{"formula": "a-Ga-Zn-O (cation ratio Ga:Zn = 5:1)", "case": "random atom, defect-free", "xc": "HSE06 ΔSCF on r²SCAN geometries", "remark": "not checked against measurements; a learned potential made the glass", "average Zn 2p chemical shift for zinc bonded to 5 O (3 sites, relative to the mean zinc binding energy in the defect-free film) [eV]": -0.15}
{"formula": "a-InGaZnO (In:Ga:Zn = 3:1:1)", "case": "Zn atom (neighbours O at 1.96, 1.99 and 2.04 Å; H at 1.60 Å; nearest metal In at 3.06 Å; 1.6 Å from the defect) at an O vacancy holding one H (charge -1; as H on metal; the missing O was bonded to 2 In and 2 Zn; nearest metals Zn at 1.7 Å, In at 2.2 Å, Zn at 2.3 Å, In at 2.6 Å and Zn at 3.7 Å)", "xc": "r²SCAN ΔSCF", "remark": "not checked against measurements; a learned potential made the glass; it may ionize in a larger cell; metals trap two of the electrons, and in HSE06 such forms are almost never as stable as charge +1; without the cell's charged background, about 0.2 eV higher per unit of positive charge", "Zn 2p XPS binding energy shift vs. the mean over Zn atoms in the defect-free film [eV]": -0.24}
{"formula": "amorphous Ga-Zn oxide (Ga:Zn = 1:5)", "case": "Zn atom (neighbours O at 1.87, 1.93 and 1.96 Å; nearest metal Zn at 2.72 Å; 2.69 Å from the defect) at an O vacancy (charge +2; the missing O was bonded to 4 Zn; nearest metals Zn at 2.1 Å, Zn at 2.6 Å, Zn at 2.7 Å, Zn at 2.8 Å and Zn at 3.4 Å)", "xc": "r²SCAN ΔSCF", "remark": "not checked against measurements; a learned potential made the glass; without the cell's charged background, about 0.2 eV higher per unit of positive charge", "Zn 2p XPS binding energy shift vs. the mean over Zn atoms in the defect-free film [eV]": 0.88}
{"formula": "amorphous In-Ga-Zn oxide (In:Ga:Zn = 5:1:6)", "case": "Zn atom (neighbours O at 1.90, 1.95, 1.99 and 2.09 Å; nearest metal Zn at 2.89 Å; 2.65 Å from the defect) at interstitial H (charge +1; as a hydroxyl; nearest metals Zn at 2.5 Å, Zn at 2.5 Å, Zn at 2.5 Å, Zn at 2.6 Å and Zn at 2.8 Å)", "xc": "HSE06 ΔSCF on r²SCAN geometries", "remark": "not checked against measurements; a learned potential made the glass; includes a lasting rearrangement of the glass; without the cell's charged background, about 0.2 eV higher per unit of positive charge", "Zn 2p XPS binding energy shift vs. the mean over Zn atoms in the defect-free film [eV]": 0.00}
{"formula": "a-InGaZnO (In:Ga:Zn = 1:3:6)", "case": "Zn atom (with a share of the trapped electrons; neighbours O at 1.94, 1.96 and 2.09 Å; nearest metal Ga at 2.43 Å; 4.21 Å from the defect) at interstitial H (charge -1; as a hydroxyl; nearest metals Ga at 2.5 Å, Zn at 2.5 Å, In at 3.0 Å, In at 3.0 Å and Ga at 3.0 Å)", "xc": "r²SCAN ΔSCF", "remark": "not checked against measurements; a learned potential made the glass; it may ionize in a larger cell; metals trap two of the electrons, and in HSE06 such forms are almost never as stable as charge +1; without the cell's charged background, about 0.2 eV higher per unit of positive charge", "Zn 2p XPS binding energy shift vs. the mean over Zn atoms in the defect-free film [eV]": -0.46}
{"formula": "a-InGaZnO (In:Ga:Zn = 1:2:1)", "case": "Zn atom (with a share of the trapped electrons; neighbours O at 1.94, 1.97 and 2.04 Å; nearest metal In at 2.66 Å; 1.74 Å from the defect) at an O vacancy (charge 0; the missing O was bonded to 2 In, 1 Ga and 1 Zn; nearest metals Zn at 1.7 Å, In at 2.1 Å, In at 2.1 Å, Ga at 2.5 Å and In at 3.3 Å)", "xc": "r²SCAN ΔSCF", "remark": "not checked against measurements; a learned potential made the glass", "Zn 2p XPS binding energy shift vs. the mean over Zn atoms in the defect-free film [eV]": -0.46}
{"formula": "zinc blende ZnSe", "sg": "F-43m, no. 216", "case": "Sn_Zn defect, charge +2, atom: Zn with 4 Se at 2.42 to 2.55 Å, 4.1 Å from the defect", "xc": "r²SCAN ΔSCF", "remark": "such values missed their lab check, which had only other elements", "ΔEB(Zn 2p) relative to the perfect crystal [eV]": 0.74, "Zn 2p initial-state CLS vs. defect-free bulk [eV]": 0.76, "core-hole screening component of the zinc 2p XPS chemical shift vs. the defect-free crystal [eV]": -0.02}
{"formula": "amorphous InGaZnO4 of low density (5.53 g/cm³)", "case": "metal atom (of those within 4 Å) whose 1s level changes most at an O vacancy (charge +2)", "xc": "HSE06 ΔSCF on r²SCAN geometries", "remark": "not checked against measurements; a learned potential made the glass; without the cell's charged background, about 0.2 eV higher per unit of positive charge; some sites include a lasting rearrangement of the glass", "average Zn 2p chemical shift for zinc bonded to 4 O (3 sites, relative to the mean zinc binding energy in the defect-free film) [eV]": 0.36}